formula, space group, system, functional, computed electronic band gap [eV]
Al5As6In, "C2, no. 5", "(100) slab, 18.3 Å film", GGA-PBEsol, 0.91
CaCl2HgO2Pb, "Cm, no. 8", -, HLE16, 3.55
AuSc, -, "film with its surfaces parallel to the (110) planes, about 14 Å thick, with Li for the outermost Sc", optB88-vdW, 0.00
TaPt, -, "(110) film, about 9 Å thick ({11-22} on the underlying hexagonal axes), with Pd for the outermost Pt", r²SCAN, 0.00
Au2Ge2Sr, "P4/nmm, no. 129", "(110) slab, 4.4 Å film", HSE, 0.00
Ba2GeMg2Si, "Pmc2_1, no. 26", -, rSCAN, 0.22
Cu4Ni2Y, "I4/mmm, no. 139", "(101) slab, 11.3 Å film", HSE, 0.00
ordered InP0.5As0.5, "P4/mmm, no. 123", -, HSE, 0.00
CrIr5, P4/mmm, -, r2SCAN+rVV10, 0.00
La2O6ScTi, "P2_1/c, no. 14", "(010) slab, 8.5 Å film", GGA-PBEsol, 0.00
B2NiRh3, "C2/m, no. 12", -, r²SCAN, 0.00
Al5Ni, "P-3m1, no. 164", "(10-10) slab, 4.9 Å film", HSE, 0.00
Zr2Pt2GaBi, I-42d, -, DD-RSH-CAM, 1.09
AgIn, "P6/mmm, no. 191", "(10-10) slab, 18.1 Å film", HSE, 0.00
FeCo4Ni8, C2/m, "(110) surface, 9.5 Å film", HSE, 0.00
CMoW, "P-3m1, no. 164", "(10-10) slab, 7.9 Å film", GGA-PBEsol, 0.00